Calculated properties

1. Cu28Be3Ge5 (Cm), (001) surface: RPBE chlorine adsorption energy calculated with the RPBE functional -0.87 eV, RPBE adsorption energy of OH 0.14 eV, ΔE(*Cl) − ΔE(*OH) (GGA-RPBE) -1.02 eV
2. tetragonal GaSr10Ge5 (No. 97): r²SCAN max. atomic moment 0.42 Bohr magnetons, volume magnetization μ0M 0.02 T, absolute DOS spin polarization at EF 70 %, energy advantage of parallel spin alignment over the best alternative arrangement 15.6 meV per magnetic atom
3. monoclinic PtBi3Ge2O11 (No. 7): r²SCAN magnetization M 0.00 μB per atom
4. triclinic Sn7PbSr8K8HCl38F (No. 1): r²SCAN+rVV10 mean atomic volume 26.3 Å³/atom
5. tetragonal CoCu2Sr2O2S2 (No. 139): HSE calculated Eg 2.64 eV
6. monoclinic As2Se3 (arsenic triselenide) (No. 9): r²SCAN+D4 enthalpy of formation -0.11 eV per atom; vs expt.: As2Se3 (monoclinic, P21/c): formation enthalpy -102.5 kJ/mol (298.15 K)
7. monoclinic Hg2Mg2Ag3Tl5Na2S14 (No. 12): r²SCAN crystal density 6.49 g/cm3, E_hull (compound itself excluded from the hull) 82 meV per atom, cohesive energy of the solid 2.88 eV per atom, DOS at the Fermi level 0.10 per eV per atom
8. tetragonal ZnCuAgSiS4 (No. 82): HSEsol calculated Eg 2.38 eV